First-principles data

Cr₃V (Cmcm) was studied in r2SCAN meta-GGA, where its E_form equals 0.0 eV/atom.
PtSnSe (P213) was studied in r2SCAN meta-GGA, where its E_form equals -0.6 eV/atom.
Within r2SCAN meta-GGA, ordered W₀.₅Mo₀.₅ (C2/m) is found to have an E_form of 0.0 eV/atom.
Within r2SCAN meta-GGA, Pt₂Pd₂La₃Ge₄ (Immm) is found to have an E_form of -1.0 eV/atom.
Zr₄CuTe₈ (F4̄3m) was studied in r2SCAN+rVV10, where its E_form equals -0.9 eV/atom.
Within r2SCAN meta-GGA, CuPtMg₂ (Fm3̄m) is found to have an E_form of -0.5 eV/atom.
Within r2SCAN meta-GGA, Zn₃PtBa (Pm3̄m) is found to have an E_form of -0.5 eV/atom.
KH₃As₄O₁₂ (P1) was studied in r2SCAN meta-GGA, where its E_form equals -1.3 eV/atom.